Task: estimate the HSE06 on r2SCAN geometries result for an O atom (bonded to 3 Ga at 1.86 to 2.10 Å) in amorphous InGaZnO₄ quenched at 3 K/ps (defect-free, quenched sample 1) (remark: such values missed their lab check; a learned potential made the glass).
Answer: quadrupole coupling C_Q of ¹⁷O 4.99 MHz